Calculations on an isolated Be⁰–Y⁰ atom pair (spin treatment: unrestricted, state: lowest found) with scalar-relativistic r2SCAN yield a net number of unpaired spins (0.1 Å apart) of 5, a net number of unpaired spins (0.125 Å apart) of 5, a net number of unpaired spins (0.15 Å apart) of 5, a net number of unpaired spins (0.2 Å apart) of 5, a net number of unpaired spins (0.25 Å apart) of 5 and a net number of unpaired spins (0.3 Å apart) of 1.
Calculations on an isolated pair of neutral Xe and Hg atoms (lowest electronic state found, spin-unrestricted) with scalar-relativistic LDA (remark: unlike r2SCAN's) yield a net number of unpaired spins (0.8 Å apart) of 2.
With scalar-relativistic r2SCAN, we obtain for an isolated pair of neutral Re and Hg atoms (lowest electronic state found, spin-unrestricted) a net number of unpaired spins (1 Å apart) of 3, a net number of unpaired spins (1.1 Å apart) of 3, a net number of unpaired spins (1.2 Å apart) of 3, a net number of unpaired spins (1.3 Å apart) of 3, a net number of unpaired spins (1.4 Å apart) of 3 and a net number of unpaired spins (1.5 Å apart) of 3.
Calculations on an isolated pair of neutral Ge and Re atoms (lowest electronic state found, spin-unrestricted) with scalar-relativistic r2SCAN yield a net number of unpaired spins (0.35 Å apart) of 1, a net number of unpaired spins (0.4 Å apart) of 1, a net number of unpaired spins (0.45 Å apart) of 1, a net number of unpaired spins (0.5 Å apart) of 1, a net number of unpaired spins (0.6 Å apart) of 1 and a net number of unpaired spins (0.7 Å apart) of 1.
With scalar-relativistic r2SCAN, we obtain for an isolated pair of neutral C and Hg atoms (lowest electronic state found, spin-unrestricted) a net number of unpaired spins (1.1 Å apart) of 2, a net number of unpaired spins (1.2 Å apart) of 2, a net number of unpaired spins (1.3 Å apart) of 2, a net number of unpaired spins (1.4 Å apart) of 2, a net number of unpaired spins (1.5 Å apart) of 2 and a net number of unpaired spins (1.6 Å apart) of 2.
Calculations on an isolated pair of neutral P and Ir atoms (lowest electronic state found, spin-unrestricted) with scalar-relativistic r2SCAN yield a net number of unpaired spins (2 Å apart) of 0.00.
With scalar-relativistic ωB97M-V, we obtain for an isolated As⁰–Y⁰ atom pair (spin treatment: unrestricted, state: lowest found) (remark: unlike r2SCAN's) a net number of unpaired spins (1.4 Å apart) of 0.00.
Calculations on an isolated Ar⁰–Se⁰ atom pair (spin treatment: unrestricted, state: lowest found) with scalar-relativistic LDA (remark: unlike r2SCAN's) yield a net number of unpaired spins (2.4 Å apart) of 0.00.
With scalar-relativistic r2SCAN, we obtain for an isolated Ge⁰–As⁰ atom pair (spin treatment: unrestricted, state: lowest found) a net number of unpaired spins (0.6 Å apart) of 1, a net number of unpaired spins (0.7 Å apart) of 1, a net number of unpaired spins (0.8 Å apart) of 1, a net number of unpaired spins (0.9 Å apart) of 1, a net number of unpaired spins (1 Å apart) of 1 and a net number of unpaired spins (1.1 Å apart) of 1.
Calculations on an isolated Ag⁰–Ba⁰ atom pair (spin treatment: unrestricted, state: lowest found) with scalar-relativistic r2SCAN yield a net number of unpaired spins (2.6 Å apart) of 1.
With scalar-relativistic CCSD(T), we obtain for an isolated Mn⁰–I⁰ atom pair (spin treatment: unrestricted, state: lowest found) (remark: unlike r2SCAN's) a net number of unpaired spins (1 Å apart) of 0.00.
Calculations on an isolated Mg⁰–As⁰ atom pair (spin treatment: unrestricted, state: lowest found) with scalar-relativistic MP2 (remark: less sure, as one determinant describes the pair poorly; unlike r2SCAN's) yield a net number of unpaired spins (2.2 Å apart) of 3.
Calculations on an isolated Cs⁰–Bi⁰ atom pair (spin treatment: unrestricted, state: lowest found) with scalar-relativistic LDA (remark: unlike r2SCAN's) yield a net number of unpaired spins (0.7 Å apart) of 2.
Calculations on an isolated K⁰–Rh⁰ atom pair (spin treatment: unrestricted, state: lowest found) with scalar-relativistic ωB97M-V (remark: unlike r2SCAN's) yield a net number of unpaired spins (0.4 Å apart) of 0.00.
With scalar-relativistic r2SCAN, we obtain for an isolated In⁰–Ta⁰ atom pair (spin treatment: unrestricted, state: lowest found) a net number of unpaired spins (0.45 Å apart) of 2, a net number of unpaired spins (0.5 Å apart) of 2, a net number of unpaired spins (0.6 Å apart) of 2, a net number of unpaired spins (0.7 Å apart) of 2, a net number of unpaired spins (0.8 Å apart) of 2 and a net number of unpaired spins (0.9 Å apart) of 2.
With scalar-relativistic ωB97M-V, we obtain for an isolated Sn⁰–Lu⁰ atom pair (spin treatment: unrestricted, state: lowest found) (remark: unlike r2SCAN's) a net number of unpaired spins (0.4 Å apart) of 1.